First-principles data

perovskite calcium stannate
functional: r²SCAN
thermal expansion at 300 K (a): 2.2 ppm/K
thermal expansion at 300 K (b): 9.7 ppm/K
thermal expansion at 300 K (c): 12.1 ppm/K